formula; symmetry; case; functional; remark; directionally averaged hole effective mass (harmonic mean) [m_e]
Cs2InCl5; P4/mmm, no. 123; -1% axial strain in the [100] direction; LDA; doubtful; 1.756
YCuGeS3; P2_1/m, no. 11; -; r²SCAN; -; 1.148
KAlSe2; C2/c, no. 15; -; GGA-PBEsol; -; 1.046
PbMn2Cl6; P-31m, no. 162; +2% axial strain in the [0001] direction; GGA-PBEsol; doubtful; 1.237